Calculated properties

GGA-PBEsol run on Co2PdPtSi4 (Pm, no. 6), -2% uniaxial strain parallel to [010] (remark: doubtful: it includes the strain energy of another functional's geometry) finished: energy relative to the unstrained cell = 0.405 meV/atom